DFT results

r²SCAN+rVV10 run on Nb₃S₅ (P1, #1) finished: bulk modulus = 95 GPa
r²SCAN+rVV10 run on NaInCl4 (Pbcn) finished: volume = 25.3 Å³/atom
r2SCAN run on KMg2Au3 (Cmcm), (010) surface finished: surface energy = 0.65 J/m2
HSE06 run on wadeite (ZrK₂Si₃O₉) finished: net magnetic moment = 0.00 μB/atom
r2SCAN run on Zr₈O₂N₃ (C2/m, #12) finished: density = 6.90 g/cm³, energy above competing phases = 107 meV/atom, cohesive energy = 6.79 eV/atom, states at Fermi level = 0.43 per eV per atom
r²SCAN+U run on W₈CoZn₁₅O₃₂ (P1, #1) (remark: the magnetic order is undecided) finished: largest atomic moment = 2.47 μB, magnetisation = 0.05 T, lead of parallel spins over the best other order = -1 meV per magnetic atom
HSE06 run on Ca₃Al₃GeTaO₁₂ (Ia3̄, #206) finished: theoretical band gap = 6.01 eV
r2SCAN run on Ga₂Ni₃Nb₃(130) surface (Cmcm, #63), no spin finished: work function = 4.59 eV
r2SCAN run on Co₉Si₄B₂ (I4̄2m, #121), interstitial F atom finished: volume that one added F atom takes up = 7.1 Å³, change of the cell's net moment with one F atom added = 1.87 μB
r²SCAN+rVV10 run on lanthanum diantimonide (Cmce, #64), face: (0 0 1) finished: surface energy of the lowest termination of (001) = 0.64 J/m²
r2SCAN run on kesterite Cu2ZnSiS4 (I-4), (112) surface finished: surface energy = 0.65 J/m2
r2SCAN run on Y2Bi2O7 (P21) finished: volume = 14.6 Å³/atom
r2SCAN run on antifluorite K2O (Fm-3m) finished: shear modulus = 15 GPa, Young's modulus = 39 GPa
HSE06 run on Ag₂CaSiS₄ (I222, #23) finished: theoretical band gap = 1.46 eV
r²SCAN+rVV10 run on CdMg₂Se₃ (C2/c, #15) finished: net magnetic moment = 0.00 μB/atom
r²SCAN+rVV10 run on Sc2TiPt3 (Immm) finished: net magnetic moment = 0.00 μB/atom
r2SCAN run on ReSn₆La₁₇O₃₆(010) surface (P1, #1) (remark: perhaps lowered by a distortion) finished: surface energy = 0.71 J/m2
r²SCAN+rVV10 run on ordered Ga₀.₅Al₁.₅O₃ (R3̄, #148) finished: volume = 8.7 Å³/atom
HSE06 run on half-Heusler AlLiSi finished: theoretical least direct gap = 2.29 eV
the study of adsorption in BEEF-vdW (on RPBE's structures) run on body-centered cubic vanadium metal(110) surface, slab: large finished: spread of the adsorption energy of CO over BEEF-vdW's ensemble = 0.20 eV
HSE06 run on Y₄Te₃Se₄ (C2/m, #12) finished: theoretical band gap = 2.07 eV
the study of adsorption in HSE06+D4 (starting from r²SCAN's structures) run on GaZr₄N₂(130) surface (Cmcm, #63) finished: adsorption energy of O by HSE06+D4 = -3.21 eV
r2SCAN run on RuLa₅Te₄ (I4/m, #87) finished: bulk modulus = 49 GPa
r²SCAN+rVV10 run on Ba2Pt (R-3m) finished: volume = 44.4 Å³/atom
r²SCAN+rVV10 run on CH₃ON₅ (Cc, #9) finished: density = 1.81 g/cm³, energy above competing phases = 417 meV/atom, cohesive energy = 4.15 eV/atom
r2SCAN run on Zn₃Mg₂SeS₄ (Cm, #8) finished: formation energy = -1.21 eV/atom
a hydrogen-like model (on r²SCAN+rVV10's band mass) run on SnZnSbAs (Cc, #9), P incorporated on the Sn sublattice (remark: a hydrogen-like estimate) finished: defect's donor level by HSE06, below the conduction-band bottom = 0.00 eV, defect's deepest level by HSE06, from the nearer band edge = 0.00 eV
an estimate of the branch point (r²SCAN) run on BeCa₂N₂ (C2/m, #12) finished: height of the branch point above the valence-band top = 1.26 eV
r²SCAN+rVV10 run on SnInCuS₄ (Imma, #74) finished: bulk modulus = 82 GPa
r2SCAN run on Ta11Al4 (P42/mnm) finished: density = 13.45 g/cm³, energy above competing phases = 42 meV/atom, cohesive energy = 6.95 eV/atom, states at Fermi level = 0.89 per eV per atom
r2SCAN run on Mg8ScIr7F48 (R-3) finished: bulk modulus = 29 GPa
r2SCAN run on TlSrO2 (Cmmm) finished: density = 8.02 g/cm³, energy above competing phases = 38 meV/atom, cohesive energy = 4.24 eV/atom